## removal of one chlorine atom from an isolated SnFCl₃ molecule to leave SnFCl₂
r²SCAN-D4//ωB97X-D3(BJ) results
remark: not checked against measurements
BDE(0 K): 3.48 eV

## the gas-phase dissociation SnH2(CO) → SnH2 + CO
CCSD(T)//ωB97X-D3(BJ) results
remark: not checked against measurements
BDE(0 K): 0.38 eV